At the r2SCAN+rVV10//rev-vdW-DF2 level, the reaction AlCpI* → Al(Cp)* + I* on Al/Rh-terminated RhAl(110) (remark: this method puts whole depositions too far uphill) shows a ΔE_rxn (species adsorbed separately) of -0.61 eV.
According to RPBE//rev-vdW-DF2, the decomposition of surface-bound SiHI to surface-bound SiI and hydrogen adatom on Mo(321) (remark: not checked against measurements) has a ΔE_rxn (species adsorbed separately) of -0.46 eV.
At the r2SCAN+rVV10//rev-vdW-DF2 level, CH2C(C)CH* → CH2CC* + CH* on CN/Ru(0001) (CN precoverage = 3.9 nm⁻²) (in-plane cell area 1.02 nm²) (remark: not checked against measurements; the layer rearranges into a higher form than its reference, and a lower one may exist) shows a ΔE_rxn (species adsorbed separately) of -0.47 eV.
At the RPBE//rev-vdW-DF2 level, dissociation of adsorbed SiFI3 into SiI3* and F* on Si-terminated CoSi2(111) (remark: not checked against measurements) shows a ΔE_rxn (species adsorbed separately) of -0.51 eV.
According to rev-vdW-DF2, the surface reaction Mo(N(CH3)2)3(ads) → Mo(N(CH3)2)2(ads) + N(CH3)2(ads) on Mo3Si(110) with Si termination (remark: this method puts whole depositions too far uphill) has a ΔE_rxn (species adsorbed separately) of -0.46 eV.
According to rev-vdW-DF2, dissociation of adsorbed SiH2I into adsorbed SiHI and an adsorbed H atom on Si-terminated IrSi(011) (axes b < a < c) (remark: not checked against measurements) has a ΔE_rxn (species adsorbed separately) of -0.26 eV.
At the rev-vdW-DF2 on r2SCAN+rVV10 geometries level, the reaction Ta-O + NH3 → Ta-NH2 + H-O of one molecule with one Ta-O bond in glassy Ta2O5 (attack at the Ta of one TaO6 unit, 2.07 Å bond taken as typical, leaving O shared by 3 Ta at 106° and 106° to this bond) (remark: the same calculation in r2SCAN+rVV10 missed its lab check on reaction energies; a learned potential made the glass; other bonds change too; the search is unsure in glasses with a metal; the attacked bond doesn't fully break) shows a reaction energy relative to the gas-phase molecule and the pristine glass (negative = exothermic) of 1.68 eV.
According to RPBE//rev-vdW-DF2, the reaction Mo((CH3)3CN)2(N(CH3)2)N* → Mo((CH3)3CN)2(N(CH3)2)* + N* on Mo/N-terminated β-Mo2N(001) (remark: this method puts whole depositions too far uphill; the program warned about an electronic state) has a ΔE_rxn (species adsorbed separately) of -0.18 eV.